DFT results

DFT (LDA) run on 4-layer GaSe stack in AbbA BccB CaaC BccB stacking order, stacking sequence read from the bottom up, capital letters denote anions (remark: not checked against measurements) finished: spacing between the facing atomic planes of layers 1 and 2 (from the bottom) = 3.098 Å, spacing between the facing atomic planes of layers 2 and 3 (from the bottom) = 3.096 Å, spacing between the facing atomic planes of layers 3 and 4 (from the bottom) = 3.096 Å
optB86b-vdW run on a 6-layer stack of WSe2 in AbA BcB AbA CaC BcB CaC stacking, sites lettered from the bottom, anions in capitals (remark: not checked against measurements; sensitive to the choice of valence shells) finished: spacing between the facing atomic planes of layers 1 and 2 (from the bottom) = 3.195 Å, spacing between the facing atomic planes of layers 2 and 3 (from the bottom) = 3.196 Å, spacing between the facing atomic planes of layers 3 and 4 (from the bottom) = 3.197 Å, spacing between the facing atomic planes of layers 4 and 5 (from the bottom) = 3.197 Å, spacing between the facing atomic planes of layers 5 and 6 (from the bottom) = 3.196 Å